Computed values

[r2SCAN+DMFT at 600 K with a fixed double counting, paramagnetic] TmNiSn (space group Pnma) (remark: 4f levels left out; 4f moments left out): charge gap of the paramagnetic DMFT solution = 0.0 eV, correlation-induced mass enhancement calculated with DMFT = 1.10, DMFT Sommerfeld coefficient C_el/T per formula unit = 4.1 mJ/(mol K²), highest DMFT-calculated instantaneous local moment along the quantization axis = 0.98 μ_B, largest long-lived local moment of the paramagnet along a single axis from dynamical mean-field theory = 0.00 μ_B